Formula; Symmetry; Method; Result
ordered Rb0.75K1.25S; P-43m; r2SCAN; "calculated density 2.24 g cm⁻³; energy relative to the most stable decomposition products 15 meV atom⁻¹; cohesive energy of the solid 2.76 eV per atom"
ZnBeS2; I-42d; PBE; "calculated density 3.37 g cm⁻³; energy relative to the most stable decomposition products 15 meV atom⁻¹; cohesive energy of the solid 3.67 eV per atom"
nickel fluoride NiF3; R-3; r2SCAN; "calculated density 4.52 g cm⁻³; energy relative to the most stable decomposition products -109 meV atom⁻¹; cohesive energy of the solid 3.77 eV per atom"
rubidium silver niobium sulfide RbAg2NbS4; P1; r2SCAN+rVV10; "calculated density 3.96 g cm⁻³; cohesive energy of the solid 4.11 eV per atom"
lanthanum nickel boride LaNi4B; P6/mmm; r2SCAN; "calculated density 8.26 g cm⁻³; energy relative to the most stable decomposition products -4 meV atom⁻¹; cohesive energy of the solid 5.17 eV per atom; total DOS at the Fermi energy 0.40 per eV per atom"
HgB2S4; P-1; r2SCAN+rVV10; "calculated density 3.84 g cm⁻³; energy relative to the most stable decomposition products 39 meV atom⁻¹; cohesive energy of the solid 4.04 eV per atom"
SrMgSi; Pnma; PBE; "calculated density 3.04 g cm⁻³; energy relative to the most stable decomposition products 8 meV atom⁻¹; cohesive energy of the solid 2.96 eV per atom; total DOS at the Fermi energy 0.02 per eV per atom"
sodium vanadium oxide NaV2O4; P2/m; r2SCAN; "calculated density 3.86 g cm⁻³; energy relative to the most stable decomposition products 56 meV atom⁻¹; cohesive energy of the solid 5.62 eV per atom; total DOS at the Fermi energy 0.23 per eV per atom"
Ir2TeI4; Cm; r2SCAN+D3; "calculated density 7.81 g cm⁻³; energy relative to the most stable decomposition products 37 meV atom⁻¹"
beryllium chromium fluoride Be2CrF6; P-1; r2SCAN+U; "calculated density 2.56 g cm⁻³; energy relative to the most stable decomposition products 38 meV atom⁻¹"
LaGaB2O6; R-3c; r2SCAN; "calculated density 4.94 g cm⁻³; energy relative to the most stable decomposition products 14 meV atom⁻¹; cohesive energy of the solid 6.45 eV per atom"
HoCu2Au4; I4/mmm; r2SCAN; "calculated density 14.70 g cm⁻³; energy relative to the most stable decomposition products 59 meV atom⁻¹; total DOS at the Fermi energy 0.46 per eV per atom"